Simulation summary

formula	symmetry	case	theory	remark	result
HAlO2	Pa-3	+0.8% uniaxial strain along [001]	PBEsol	-	mean electron effective mass 0.36 m_e
CoPdNi2Ge4	Pm	-	PBEsol	-	density of states within about 0.2 eV of the Fermi level 0.317 states/eV per atom
ordered PdNiSi0.5Ge1.5	Pm, monoclinic	-	SevenNet-0 (machine-learned potential)	without LO-TO splitting	highest zone-center phonon frequency 351 cm-1
HfTaC2	P4/mmm	-	PBE	-	volume 11.8 Å³/atom